Hg2Zn2OF6 (Fd-3m) was studied in r²SCAN, where its calculated density equals 7.76 g/cm^3, its energy above the convex hull of competing phases equals -32 meV per atom and its E_coh equals 3.06 eV/atom.
Within GGA-PBE, K2SeO3 (P6_3) is found to have a calculated density of 2.85 g/cm^3, an energy above the convex hull of competing phases of 18 meV per atom and an E_coh of 3.75 eV/atom. In experiments on K2SeO3 (phase not stated), the density is 2.851 g/cm³.
Within r²SCAN, CaYON (P4/mmm) is found to have a calculated density of 4.63 g/cm^3, an energy above the convex hull of competing phases of 51 meV per atom and an E_coh of 6.00 eV/atom.
alpha-boron oxide (no spin) was studied in r²SCAN+rVV10, where its calculated density equals 2.61 g/cm^3 and its E_coh equals 6.81 eV/atom. In experiments on B2O3 (B2O3-I (hexagonal), P3121), the density is 2.56 g/cm³. In experiments on B2O3 (hexagonal, P3121), the cohesive energy is 6.4718 eV per atom (0 K).
NaNb2O4 (F-43m) was studied in r²SCAN, where its calculated density equals 5.22 g/cm^3 and its E_coh equals 6.01 eV/atom.
BaCaSnS4 (Ama2) was studied in GGA-PBE, where its calculated density equals 3.55 g/cm^3, its energy above the convex hull of competing phases equals 24 meV per atom and its E_coh equals 4.15 eV/atom.
IrPTe (P2_13) was studied in GGA-PBE, where its calculated density equals 10.31 g/cm^3, its energy above the convex hull of competing phases equals 13 meV per atom and its E_coh equals 4.91 eV/atom.
Within GGA-PBE, β-ZrNiH (Cmcm) is found to have a calculated density of 7.20 g/cm^3, an energy above the convex hull of competing phases of 69 meV per atom, an E_coh of 4.86 eV/atom and a total DOS at the Fermi energy of 0.51 per eV per atom.